PET-OMAD-S (machine-learned potential) predicts that LiSb [P4/mmm] has a shear modulus (Hill average) of 14.76 GPa, a Young's modulus (Hill average) of 39.43 GPa, an elastic constant C11 of 105.4 GPa, an elastic constant C12 of 11.13 GPa, an elastic constant C13 of 19.44 GPa and an elastic constant C33 of 58.65 GPa.
PET-MAD-S 1.6 (machine-learned potential) gives niobium diarsenide (NbAs2) [C2/m] (input structure in space group C2/m) a shear modulus (Hill average) of 72.74 GPa and a Young's modulus (Hill average) of 179.1 GPa.
PET-OMat-S (machine-learned potential) gives InGa5P6 [P3m1] a shear modulus (Hill average) of 43.78 GPa, a Young's modulus (Hill average) of 109.3 GPa, an elastic constant C11 of 133.7 GPa, an elastic constant C12 of 47.79 GPa, an elastic constant C13 of 31.90 GPa and an elastic constant C33 of 161.9 GPa.
MACE-MPA-0 (machine-learned potential) gives Cu2GaAlO4 [P2/m] a shear modulus (Hill average) of 62.96 GPa, a Young's modulus (Hill average) of 165.4 GPa, a Poisson's ratio (Hill average) of 0.313, a longitudinal speed of sound in a polycrystal of 6.500 km/s, a transverse speed of sound in a polycrystal of 3.389 km/s and an elastic Debye temperature of 509.2 K.
As measured, SiC (phase not stated) has a shear modulus of 186 GPa. As measured, SiC (α, P63mc) has a Young's modulus of 410 GPa (ceramic). PET-OMat-S (machine-learned potential) predicts that silicon carbide (SiC) [R-3m] has a shear modulus (Hill average) of 191.9 GPa, a Young's modulus (Hill average) of 420.4 GPa, an elastic constant C11 of 495.1 GPa, an elastic constant C12 of 98.72 GPa, an elastic constant C13 of -80.68 GPa and an elastic constant C33 of 694.7 GPa.
CHGNet 0.3.0 (machine-learned potential) predicts that Heusler Co2MnGa [Fm-3m] has a shear modulus (Hill average) of 44.74 GPa, a Young's modulus (Hill average) of 124.4 GPa, an elastic constant C11 of 228.1 GPa, an elastic constant C12 of 168.9 GPa, an elastic constant C44 of 59.07 GPa and a Poisson's ratio (Hill average) of 0.390.
PET-OMat-S (machine-learned potential) gives Mo2CoNiSi8 [P2/m] a shear modulus (Hill average) of 69.34 GPa, a Young's modulus (Hill average) of 181.2 GPa, a Poisson's ratio (Hill average) of 0.307, a longitudinal speed of sound in a polycrystal of 6.966 km/s, a transverse speed of sound in a polycrystal of 3.678 km/s and an elastic Debye temperature of 502.9 K.
As measured, SiO2 (P6222) has a shear modulus of 41.5 GPa (high quartz, high-temperature phase), a Young's modulus of 99.1 GPa (beta quartz), a Poisson's ratio of 0.194 (high quartz, high-temperature phase), a longitudinal speed of sound of 6.964 km/s (β-quartz, single crystal, 1000 K, Hill average from single-crystal constants, resonance) and a transverse speed of sound of 4.015 km/s (β-quartz, single crystal, 1000 K, Hill average from single-crystal constants, resonance). SevenNet-0 (machine-learned potential) predicts that SiO2 [P6222] has a shear modulus (Hill average) of 33.34 GPa, a Young's modulus (Hill average) of 92.27 GPa, an energy relative to the Pna21 structure of 11.61 meV/atom, a Poisson's ratio (Hill average) of 0.384, a longitudinal speed of sound in a polycrystal of 8.637 km/s and a transverse speed of sound in a polycrystal of 3.749 km/s.
PET-OMat-S (machine-learned potential) gives AgNaSe [Pnma] a shear modulus (Hill average) of 16.53 GPa, a Young's modulus (Hill average) of 43.58 GPa, a Poisson's ratio (Hill average) of 0.318, a longitudinal speed of sound in a polycrystal of 3.423 km/s, a transverse speed of sound in a polycrystal of 1.769 km/s and an elastic Debye temperature of 210.5 K.
PET-OMat-S (machine-learned potential) predicts that Sc2InAl2N5 [R3m] (ordering with R3m symmetry, 12% of pairs unlike) has a shear modulus (Hill average) of 121.9 GPa, a Young's modulus (Hill average) of 304.1 GPa, a highest zone-centre vibration of the computed cell of 697.9 cm⁻¹, an energy relative to the R-3m order with 0% unlike pairs of -8.574 meV/atom, a Poisson's ratio (Hill average) of 0.248 and a longitudinal speed of sound in a polycrystal of 8.395 km/s.
PBE predicts that Rb2Zr2O5 [P4/mmm] has a shear modulus (Hill average) of 40.66 GPa, a Young's modulus (Hill average) of 104.9 GPa, an elastic constant C11 of 162.6 GPa, an elastic constant C12 of 113.0 GPa and an elastic constant C13 of 40.78 GPa.
PET-OMAD-S (machine-learned potential) gives ZrNb2RuSi4 [Pm] a shear modulus (Hill average) of 86.89 GPa and a Young's modulus (Hill average) of 223.8 GPa.
As measured, GeO2 (amorphous) has a Poisson's ratio of 0.21 and a Debye temperature of 307 K (from elastic constants, sound velocities). As measured, GeO2 (amorphous, vitreous) has a Young's modulus of 45 GPa (77 K). As measured, GeO2 (rutile, P42/mnm) has a longitudinal speed of sound of 8.56 km/s (293 K, Hill average of single-crystal elastic constants, ultrasonic pulse) and a transverse speed of sound of 4.9 km/s (298 K). As measured, GeO2 (tetragonal, P42/mnm) has a shear modulus of 150 GPa. rigid-ion Morse (force field) predicts that alpha-PbO2-type germanium dioxide [Pbcn] has a shear modulus (Hill average) of 139.8 GPa, a Young's modulus (Hill average) of 359.2 GPa, a Poisson's ratio (Hill average) of 0.284, a longitudinal speed of sound in a polycrystal of 8.656 km/s, a transverse speed of sound in a polycrystal of 4.750 km/s and an elastic Debye temperature of 748.5 K.
Measurements on unstrained SnS (Pnma) find a shear modulus of 14.5 GPa (ultrasonic pulse echo), a Young's modulus of 39.6 GPa (ultrasonic pulse echo) and a Poisson's ratio of 0.37 (ultrasonic pulse echo). LDA gives tin monosulfide (SnS) [Fm-3m] (lattice parameters set to PbS values) a shear modulus (Hill average) of 32.17 GPa, a Young's modulus (Hill average) of 78.93 GPa, an elastic constant C11 of 119.8 GPa, an elastic constant C12 of 12.24 GPa, an elastic constant C44 of 22.50 GPa and a Poisson's ratio (Hill average) of 0.227.
PET-OMAD-S (machine-learned potential) gives ZrTiSn2S8 [C2/m] a shear modulus (Hill average) of 24.94 GPa, a Young's modulus (Hill average) of 61.60 GPa, a Poisson's ratio (Hill average) of 0.235, a longitudinal speed of sound in a polycrystal of 4.250 km/s, a transverse speed of sound in a polycrystal of 2.502 km/s and an elastic Debye temperature of 294.7 K.
MACE-MPA-0+D3(BJ) (machine-learned potential) predicts that CsReS4 [I41/amd] has a shear modulus (Hill average) of 8.28 GPa, a Young's modulus (Hill average) of 21.77 GPa, an elastic constant C11 of 31.04 GPa, an elastic constant C12 of 9.95 GPa, an elastic constant C13 of 14.22 GPa and an elastic constant C33 of 40.80 GPa.